When a pair made of gallium on the silicon site and carbon on the oxygen site in low quartz (silicon(IV) oxide) (charge 0, spin 1/2, about C1 symmetry, nucleus: O with 1 Si at 1.60 Å and 1 Ga at 1.77 Å, 3.08 Å from the atom with the most spin) is calculated with r²SCAN on HSE06 geometries, the e²qQ/h for ¹⁷O is -4.38 MHz and the N↑ − N↓ in the atom's Voronoi cell is 0.009 electrons.